Calculated properties

Sr₃NiO₄ [Pmmm] | r²SCAN+U | computed least direct gap: 1.05 eV